{"compound": "TiC/1.8 nm HfO₂/0.7 nm SiO₂ gate stack with 3 N in the O layer and 4 Al in the contact atomic layer", "method": "VASP (PBE)", "transistor threshold voltage V_TH [V]": -0.0492, "common logarithm of the gate leakage current per unit area [A/cm²]": -2.40, "number of channel carriers per unit area [10¹²/cm²]": 12.0, "effective work function φ_eff [eV]": 4.16}
{"compound": "HfN/HfO₂/SiO₂ (t_HfO₂ = 2.2 nm, t_SiO₂ = 0.5 nm, O plane with 2 C + 1 N, 2nd plane with 3 C + 1 vac.)", "method": "drift-diffusion with the PBEsol/HSE06 barrier", "transistor threshold voltage V_TH [V]": -0.118, "number of channel carriers per unit area [10¹²/cm²]": 14.7}
{"compound": "WC on the HfO₂/SiO₂ bilayer dielectric (3 nm/0.5 nm) with 2 tantalum atom(s) at the contact plane and 2 yttrium atom(s) at the cap plane", "method": "drift-diffusion with the PBEsol/HSE06 barrier", "transistor threshold voltage V_TH [V]": 0.590, "number of channel carriers per unit area [10¹²/cm²]": 1.42}
{"compound": "ZrN/1.8 nm HfO₂/0.7 nm SiO₂ gate stack with 1 Zr in the cap plane, 3 N in the oxygen plane, 4 Sc in the contact plane and 2 C in the second plane", "method": "Our DFT code (LDA)", "transistor threshold voltage V_TH [V]": -0.235, "effective work function φ_eff [eV]": 3.97, "interfacial work of separation [J m⁻²]": 7.30}
{"compound": "TiN/2.61 nm HfO₂/0.4 nm SiO₂ gate stack with 2 N in the O layer and 4 Ir in the contact atomic layer", "method": "drift-diffusion with the PBEsol/HSE06 barrier", "transistor threshold voltage V_TH [V]": 0.509, "number of channel carriers per unit area [10¹²/cm²]": 3.06}
{"compound": "TaC/2.5 nm HfO₂/0.5 nm SiO₂ gate stack with 3 N in the O layer and 1 Mo in the contact atomic layer", "method": "VASP (PBE)", "transistor threshold voltage V_TH [V]": 0.144, "common logarithm of the gate leakage current per unit area [A/cm²]": -5.14, "effective work function φ_eff [eV]": 4.35}
{"compound": "dielectric stack of 2.8 nm HfO₂ over 0.4 nm SiO₂ topped with MoC and containing 2 capping-plane aluminum and 1 oxygen-plane nitrogen atoms", "method": "Our DFT code (LDA)", "transistor threshold voltage V_TH [V]": 0.277, "common logarithm of the gate leakage current per unit area [A/cm²]": -6.60, "effective work function φ_eff [eV]": 4.48, "interfacial work of separation [J m⁻²]": 7.02}